Simulation summary

GGA-PBE gives luzonite-type InGa<sub>3</sub>P<sub>4</sub> a formation energy of -0.36 eV per atom.
r²SCAN gives MnSbS2Br [C2/m] (spins ferromagnetic) (remark: doubtful: it includes the strain energy of another functional's geometry) a formation energy of -0.80 eV per atom.
RPBE gives S4 Si1 Sn1 [C2, monoclinic] (remark: doubtful: it includes the strain energy of another functional's geometry) a formation energy of -0.34 eV per atom.
DFT-LDA gives B2 CoFe (remark: doubtful: it includes the strain energy of another functional's geometry) a formation energy of 0.02 eV per atom.